Calculated properties

* massicot (PbO), thallium substitutional on lead: DD-RSH-CAM (remark: further charges may be stable) transition level above valence band (+1/-1) 1.33 eV, transition level below conduction band (+1/-1) 2.05 eV
* rock-salt LaTe (space group Fm-3m): r2SCAN+rVV10 nearest neighbours (La–Te) 3.23 Å
* monoclinic HfO2, niobium-sulfur pair (Nb_Hf–S_O): r2SCAN meta-GGA (remark: some electrons of Nb_Hf–S_O(-2) may be the host's own; a level of Nb_Hf–S_O may be missing) binding energy (positive if they attract) (Nb_Hf(-1) + S_O(-1) → Nb_Hf–S_O(-2)) 0.62 eV
* A15 V3Co, (100) surface, terminated by a half layer of V over V2Co: r2SCAN meta-GGA work function 4.28 eV
* Sc2CCl2 (space group P-3m1): r2SCAN+rVV10 layer thickness between outermost nuclei 5.78 Å, layer strain when freed 0.0 %, layer spacing in the crystal 8.86 Å, shortest contact between layers 3.67 Å
* beta-CrPO4 (space group Cmcm): r2SCAN+U nearest neighbours (P–O) 1.51 Å, nearest neighbours (Cr–O) 1.93 Å
* wurtzite GaN (space group P63mc), Ta on Ga's site: r2SCAN with HSE06 band edges (remark: further charges may be stable) unpaired electrons (charge +2) 0.00, unpaired electrons (charge +1) 1
* sillimanite (Al2SiO5), fluorine substitutional on oxygen, Wyck. 4c, x/a = 0.0, y/b = 0.25, z/c = 0.52: r2SCAN with HSE06 band edges emission width at 300 K (hole capture at charge -1) 0.87 eV
* BaAg2CuV2O8 (space group P-1), (001) surface, terminated by a half layer of Cu over O, O, Ag, O, V, O and Ba: r2SCAN meta-GGA theoretical gap at face 0.43 eV
* Sc4TeSe (space group P2_1/m), (100) surface, terminated by Sc over Sc and Se: r2SCAN meta-GGA surface energy 1.04 J/m2
* Ba6Mg23 (space group Fm-3m), neutral magnesium monovacancy, 32f site at (0.12, 0.12, 0.12), Mg-rich conditions: r2SCAN meta-GGA unrelaxed formation energy 1.07 eV, change of net moment 0.0 μB
* Cu2In2Te3S (space group C2), sulfur monovacancy: DD-RSH-CAM transition level above valence band (0/-1) 1.09 eV, transition level below conduction band (0/-1) 0.16 eV
* Cs2Fe(SO4)2·6H2O (space group P2_1/c), (010) surface, terminated by O over OH, from the bulk band edges: HSE06 hybrid DFT ionization energy 5.35 eV
* NaTa3O8 (space group Ibam), tantalum antisite on the sodium site: r2SCAN with HSE06 band edges (remark: further charges may be stable) unpaired electrons (charge +4) 0.00, unpaired electrons (charge +3) 1
* Cu2MgMn3O8 (space group P4332): r2SCAN meta-GGA site moments (Cu) -0.11 μB, site moments (Mn) 2.64 μB
* Rb3V2Br9 (space group P6_3/mmc), (10-11) surface, terminated by Br over Rb, from the bulk band edges: HSE06 hybrid DFT ionization energy 6.52 eV
* Zr3N4 (space group Pnma), Sc on Zr's site, site 4c at 0.23 0.25 0.85, in equilibrium with the phases into which the crystal would decompose: r2SCAN with HSE06 band edges formation energy with Fermi level in mid gap 1.06 eV
* Ruddlesden-Popper SrLa2Al2O7, lanthanum monovacancy: r2SCAN with HSE06 band edges (remark: further charges may be stable) unpaired electrons (charge -2) 1, unpaired electrons (charge -3) 0.00
* Bi2AsS2 (space group C2/m), (100) surface, ending in S over Bi and As: r2SCAN+rVV10 work function 5.49 eV
* LaInPO (space group R-3m), (01-15) surface, terminated by O over In, from the bulk band edges: r2SCAN meta-GGA electron affinity 2.23 eV
* Ca0.5Y0.5VO3 (space group Pnma), chemically disordered alloy: HSE06 hybrid DFT theoretical band gap 1.22 eV
* Cs2Bi2MnS5 (space group Pnma), (101) surface, terminated by S over Mn: r2SCAN+rVV10 outer atoms move out from slab middle (S) 0.02 Å
* CsSb2F7 (space group C2/c), (010) surface, terminated by 2 F over F, from the bulk band edges: HSE06 hybrid DFT ionization energy 7.92 eV
* HfZrO4 (space group Pc), aluminum-strontium pair (Al_Hf–Sr_Hf), chemically ordered alloy: HSE06 hybrid DFT (remark: the host may rearrange around Al_Hf–Sr_Hf(0)) net spin moment (charge 0) 1 μB
* C7H3NO4Pb (space group P2_1/c), (10-1) surface, terminated by H (out of OH2) over O (out of CO), CH, C, O, a half layer of Pb2C4, O, C (out of CO), C, OH (out of OH2) and N: r2SCAN+rVV10 tensile surface stress averaged over directions 0.1 N/m
* cubic In2O3, silicon-vacancy pair (Si_In–V_In): HSE06 hybrid DFT (remark: the host may rearrange around Si_In–v_In(+3); v_In(+2) can rearrange into a lower defect; the host may rearrange around v_In(+2)) binding energy (positive if they attract) (Si_In(+1) + v_In(+2) → Si_In–v_In(+3)) 0.83 eV
* wurtzite-derived Mg2SbN3 (space group Cmc2_1), (100) surface, terminated by Mg over N: r2SCAN meta-GGA surface energy 1.41 J/m2
* LaCu4GeP2 (space group P4/nmm), neutral germanium monovacancy, in the germanium-rich limit: r2SCAN meta-GGA defect formation energy 0.87 eV
* spinel MnSc2S4: r2SCAN meta-GGA net moment 0.00 μB/atom
* Ta2O5 (space group Cm), titanium substitutional on tantalum, Wyckoff 2a (0.48, 0, 0.45), at the chemical potential limit that most favors the defect: r2SCAN with HSE06 band edges formation energy with Fermi level at valence band top (charge +1) 1.39 eV, formation energy with Fermi level at valence band top (charge -1) 2.63 eV, formation energy with Fermi level at valence band top (charge -2) 6.81 eV
* Ti2Pt2AlSb (space group I-42d), (101) surface, terminated by Pt over TiSb, from the bulk band edges: r2SCAN meta-GGA ionization energy 4.65 eV
* half-Heusler ScPtSb, (311) surface, terminated by a half layer of Sc over Pt, from the bulk band edges: r2SCAN meta-GGA electron affinity 2.98 eV